First-principles data

crystal; symmetry; system; method; result
HgSbAs; R3m; -; Meep, on r2SCAN+rVV10; "WGP extinction ratio at 193 nm 9.8 dB; 193 nm transmittance as a wire-grid polarizer 27 %"
Tm4S3; Pm-3m; -; r²SCAN; formation enthalpy -1.83 eV/atom
Mg12Ti3CO13N; P3m1; wavelength: 555, thickness: 200; r²SCAN; ΔR between polarizations at 555 nm 11 points
ZrNb2WO4(AsO4)4; P4; -; r2SCAN+rVV10; mean atomic volume 12.4 A^3/atom